Computed values

With PET-OMat-S (machine-learned potential), we obtain for rhombohedral Sc2Te3 (R-3c, no. 167) a K0 of 49 GPa.
Calculations on tetragonal ordered Al0.25Ga0.75P0.5As0.5 (I4/mmm, no. 139) with GGA-PBEsol yield a K0 of 91 GPa.